{"formula": "Co2Al3", "sg": "R-3m", "xc": "DFT-PBEsol", "magnetic moment [μB per atom]": 0.21}